Interstitial Ti in 4H-silicon carbide [No. 186] (4H, Q = +2, 2 unpaired e⁻, carrier–phonon scattering omitted, 1e20 cm⁻³ defects, T = 300 K, RTA solution of the BTE) was studied in PBEsol (partly with r²SCAN force constants) + T-matrix and Boltzmann transport (remark: the same calculation in r2SCAN missed its lab check on dopants that give free carriers; the defect's scattering is probably a little low; leaves out scattering by the defect's spin or reorientation; from a small supercell, whose images affect the defect strongly; the force constants are rough), where its phonon frequency (below which 50% of the heat is carried) equals 3.0 THz and its phonon mean free path (below which 50% of the heat is carried) equals 1200 nm.
In-site Ti adjacent to an In monovacancy in bixbyite indium(III) oxide (In sites with 6 O ligands, mean bond length 2.18 Å, and 6 O ligands, mean bond length 2.19 Å, net spin moment 2 μB when the charge is +2 and 1 μB when it is +1) was studied in r²SCAN + one-dimensional multiphonon theory with HSE06 coupling (remark: the same atoms are lower as another defect; one charge would lose its carrier to a band; from an extrapolated curve; other routes probably dominate; such values missed their lab check badly, and real capture can be far faster), where its direct multiphonon capture cross-section at 300 K (electron capture at charge +2) equals 1.8e-17 cm².
The reaction Si-Si + H2 → Si-H + H-Si of one molecule with one Si-Si bond in a-SiOₓ (x = 1.75, Si40O70 model) (mean of representative bonds, n = 2) was studied in PBE0-D3(BJ) on r²SCAN+rVV10 geometries (remark: barely checked against measurements; the glass is a bond-switching model; probably about 0.2 eV too low, to judge by coupled cluster on molecules; many such bonds gave no path), where its transition-state energy (relative to the free gas and the empty glass) equals 2.52 eV and its activation barrier (from the molecule's lowest state beside the bond) equals 2.64 eV.
Within DD-PBE0 on HSE06 geometries, O-site N adjacent to Ga-site Zn in beta-gallium(III) oxide (charge +2, spin 1, on the Ga site with 4 O at a mean 1.84 Å and the O site with 3 Ga at a mean 1.91 Å, about C1 symmetry, nucleus: Ga with 4 O at 1.78 to 2.05 Å, 2.77 Å from the atom with the most spin) (remark: the ground state is unsure; the isotropic part lacks core polarization) is found to have an isotropic ⁶⁹Ga hyperfine coupling a of 33.2 MHz and an axial ⁶⁹Ga hyperfine coupling b (A∥ = a + 2b) of 5.56 MHz.
Within rev-vdW-DF2, COOH on CO-precovered Mo(110) (10.7 CO/nm²) (A = 1.12 nm²) is found to have a net Bader charge on the adsorbate of -0.81 e, a work function change on adsorption of -0.21 eV and a highest harmonic wavenumber of the adsorbate of 3517 cm-1.
an oxygen vacancy near the a-SiO2/β-Ga2O3(-201) interface (0.9 Å into the β-Ga2O3 from interface 2, total charge +1, reaction: H in the O vacancy → the vacancy + H on a nearby anion) was studied in HISS + transition-state theory with a kT/h prefactor (remark: one path at one site in one model; not checked against measurements), where its log10 of the zero-point-corrected forward rate per second (at 125 °C) equals -8.7 and its log10 of the zero-point-corrected forward rate per second (at 400 °C) equals 0.4.
An In atom (bonded to 5 O at 2.07 to 2.39 Å) in amorphous In-Zn mixed oxide with a molar In-to-Zn ratio of 2:1 (undefected host, quenched structure no. 5) was studied in r²SCAN with semicore states (remark: such values missed their lab check, which had only other elements; a learned potential made the glass), where its quadrupole coupling C_Q of ¹¹⁵In equals 165 MHz.
Within HISS, an N vacancy near the interface of Al2O3 on Al0.25Ga0.75N(0001) (0.9 Å into the Al0.25Ga0.75N from interface 2, the N face, (000-1), of Al0.25Ga0.75N against Al2O3, at a site bonded to 1 Al + 3 Ga, Fermi level at the VBM of Al0.25Ga0.75N, against N2 molecules) (remark: one site in one model; not checked against measurements) is found to have a formation energy (charge +2) of -1.64 eV, a formation energy (charge +1) of -0.20 eV, a formation energy (charge 0) of 3.96 eV and a formation energy (charge -1) of 8.53 eV.
Within HSE06, a Ga dangling bond (backed by two As and one O) with added F near the interface of Al2O3 on Ga-terminated GaAs(001) (0.7 Å into GaAs from interface 1 (cation-terminated top (001) face of GaAs, in contact with Al2O3)) (remark: one site in one model; the site was built around H, so may be tight; a lower structure may be missing; the passivant also bonds to other atoms; not checked against measurements) is found to have a passivation reaction energy (negative if exothermic) exchanging atoms with F2 molecules (Fermi level at mid-gap of GaAs) of -4.46 eV and a passivation reaction energy (negative if exothermic) from HF, releasing 1/2 H2 (Fermi level at mid-gap of GaAs) of -1.55 eV.
Within ωB97X-D3(BJ), the product complex of the gas-phase protolysis Co(Me-amd)2 + HCl → Co(Me-amd)Cl + HMe-amd (quartet; HMe-amd: N,N'-dimethylacetamidine, Me-amd: N,N'-dimethylacetamidinate) is found to have an entropy at 298 K and 1 bar relative to the separated reactants of -135.2 J/(mol K), a total Hirshfeld charge on the first reactant's atoms of 0.25 e and a net spin population on the first reactant's atoms of 2.92.
Within PBE0-D3(BJ)/SMD//B3LYP-D4, Ge-O bond scission by aqueous HF2⁻ in GeF3-OSi(OH)3 (a model cluster for Ge silicate) (3 additional explicit waters, etchant concentration 1 mol/L, associative mechanism, alternative to the lowest-energy path located) (remark: this method missed its lab check; rough, as a constrained structure stands in for a saddle) is found to have a Gibbs energy barrier at 25 °C (largest rise from the reactants or any minimum reached first) of 37.0 kJ/mol.
Hf-site Nb adjacent to Hf-site Si in monoclinic hafnia (overall spin moment 1 μB when the defect charge is +2, 0 μB when it is +1) was studied in HSE06 + one-dimensional multiphonon theory (remark: the same atoms are lower as another defect; the host also self-traps holes; such values missed their lab check badly, and real capture can be far faster), where its direct multiphonon capture cross-section at 300 K (hole capture at charge +1) equals 2.1e-19 cm², its direct multiphonon capture cross-section at 150 K (hole capture at charge +1) equals 5.3e-21 cm², its direct multiphonon capture cross-section at 450 K (hole capture at charge +1) equals 1.3e-18 cm², its direct multiphonon capture coefficient at 300 K (hole capture at charge +1) equals 1.4e-12 cm³/s and its activation energy of the capture cross-section near 300 K (hole capture at charge +1) equals 0.13 eV.